DFT results

Within PBEsol on HSE06 geometries, interstitial platinum (Pt_i) in corundum (alumina) (charge +1, spin 1/2, about C1 symmetry, nucleus: Pt with 5 O at 2.02 to 2.31 Å and 1 Al at 2.19 Å, part of the defect and with the most spin) is found to have a spin density integrated over the atom's Voronoi cell of 0.602 electrons.
Ga on Si's site next to vanadium (V, which isn't a vacancy) on Si's site in 4H-SiC (space group P63mc) (4H polytype, charge -1, spin 1/2, on the hexagonal site of Si and the quasi-cubic site of Si, about Cs symmetry, nucleus: Si with 4 C at 1.84 to 1.90 Å, 3.12 Å from the atom with the most spin, mean of 2 alike) was studied in HSE, where its spin density integrated over the atom's Voronoi cell equals 0.006 electrons, its l = 0 projected spin population in the atom's PAW sphere equals 0.003 electrons, its local p-channel spin population (PAW-sphere projection) equals 0.004 electrons and its d-orbital spin population in the atom's PAW sphere equals -0.001 electrons.
Within DD-PBE0 on HSE06 geometries, substitutional zirconium on the hafnium site next to substitutional lanthanum on the hafnium site (Zr_Hf–La_Hf) in baddeleyite-type hafnium oxide (charge 0, spin 1/2, about C1 symmetry, nucleus: Hf with 7 O at 2.03 to 2.22 Å, 3.12 Å from the atom with the most spin) is found to have a spin density integrated over the atom's Voronoi cell of -0.004 electrons.
Within r2SCAN on HSE06 geometries, substitutional phosphorus on the silicon site next to substitutional phosphorus on the silicon site (P_Si–P_Si) in sinoite (disilicon dinitride oxide) (charge -1, spin 1/2, about C1 symmetry, nucleus: Si with 1 O at 1.62 Å and 3 N at 1.71 to 1.74 Å, 2.63 Å from the atom with the most spin) (remark: this charge is never the stable one) is found to have a spin density integrated over the atom's Voronoi cell of 0.017 electrons.
Substitutional sulfur on the nitrogen site next to substitutional calcium on the aluminum site (S_N–Ca_Al) in wurtzite aluminum nitride (space group P6_3mc) (charge +1, spin 1/2, about Cs symmetry, nucleus: Al with 4 N at 1.86 to 1.90 Å, 1.9 Å from the atom with the most spin, mean of 2 alike) was studied in HSE, where its spin density integrated over the atom's Voronoi cell equals -0.005 electrons, its l = 0 projected spin population in the atom's PAW sphere equals -0.003 electrons, its local p-channel spin population (PAW-sphere projection) equals -0.006 electrons and its d-orbital spin population in the atom's PAW sphere equals 0.003 electrons.
Within PBEsol on HSE06 geometries, interstitial oxygen next to substitutional selenium (O_i–Se_Si) in c-silicon (charge +1, spin 1/2, about Cs symmetry, nucleus: Si with 4 Si at 2.35 to 2.36 Å, 3.7 Å from the atom with the most spin, mean of 2 alike) (remark: probably depends on the cell's size) is found to have a spin density integrated over the atom's Voronoi cell of 0.013 electrons.
Within DD-PBE0 on HSE06 geometries, a gallium vacancy next to substitutional sulfur on the phosphorus site (V_Ga–S_P) in zincblende gallium phosphide (charge -1, spin 1/2, about Cs symmetry, nucleus: P with 4 Ga at 2.36 to 2.38 Å, 3.97 Å from the atom with the most spin, mean of 2 alike) is found to have a spin density integrated over the atom's Voronoi cell of 0.021 electrons.
Substitutional lanthanum on the zirconium site next to substitutional chlorine on the oxygen site (La_Zr–Cl_O) in baddeleyite (zirconia) (charge -1, spin 1/2, on the O site with 3 Zr at a mean 2.09 Å, about C1 symmetry, nucleus: Zr with 6 O at 2.05 to 2.30 Å and 1 Cl at 2.49 Å, with the most spin) was studied in r2SCAN on HSE06 geometries, where its spin density integrated over the atom's Voronoi cell equals 0.360 electrons.
Within HSE, interstitial copper next to substitutional tin on the silicon site (Cu_i–Sn_Si) in α-quartz silica (space group P3_221) (charge 0, spin 1/2, about C1 symmetry, nucleus: Sn with 4 O at 1.96 to 2.11 Å, part of the defect and with the most spin) (remark: this charge is never the stable one) is found to have a spin density integrated over the atom's Voronoi cell of 0.459 electrons, a l = 0 projected spin population in the atom's PAW sphere of 0.318 electrons, a local p-channel spin population (PAW-sphere projection) of 0.086 electrons, a d-orbital spin population in the atom's PAW sphere of 0.015 electrons and a f-projected spin magnetization within the atom's PAW sphere of 0.017 electrons.
Substitutional hafnium on the lanthanum site next to substitutional fluorine on the oxygen site (Hf_La–F_O) in hexagonal lanthanum oxide (charge -1, spin 1/2, on the O site with 6 La at a mean 2.73 Å, about C1 symmetry, nucleus: La with 7 O at 2.39 to 2.99 Å, 3.75 Å from the atom with the most spin) was studied in HSE (remark: the cell is far too small for this state), where its spin density integrated over the atom's Voronoi cell equals 0.115 electrons, its l = 0 projected spin population in the atom's PAW sphere equals 0.001 electrons, its local p-channel spin population (PAW-sphere projection) equals 0.005 electrons, its d-orbital spin population in the atom's PAW sphere equals 0.043 electrons and its f-projected spin magnetization within the atom's PAW sphere equals 0.010 electrons.
Within r2SCAN on HSE06 geometries, substitutional iridium on the silicon site (Ir_Si) in beta-silicon nitride (space group P6_3/m) (charge -2, spin 1/2, about C1 symmetry, nucleus: Ir with 5 N at 2.01 to 2.43 Å, part of the defect and with the most spin) (remark: the ground state is unsure) is found to have a spin density integrated over the atom's Voronoi cell of 0.616 electrons.
Substitutional platinum on the silicon site (Pt_Si) in zincblende SiGe (an ordered alloy, charge +1, spin 1/2, about C3v symmetry, nucleus: Si with 4 Ge at 2.40 Å, 7.92 Å from the atom with the most spin, mean of 3 alike) was studied in PBEsol on HSE06 geometries (remark: sensitive to the k-mesh), where its spin density integrated over the atom's Voronoi cell equals 0.010 electrons.